Calculated properties

When CuPd2Mg6 in P-3m1 is calculated with r²SCAN, the formation enthalpy is -0.3 eV per atom.
We ran r²SCAN+SOC on Al5As2Sb3 in R3m (remark: doubtful: it includes the strain energy of another functional's geometry) and found that its formation enthalpy is -0.4 eV per atom.
When SnZnCs2Te2Se2 in C2 is calculated with r²SCAN+D3(BJ)+SOC, the formation enthalpy is -0.9 eV per atom.
We ran SevenNet-0 (machine-learned potential) on SnHfGe2O8 in Cmmm and found that its formation enthalpy is -2.1 eV per atom.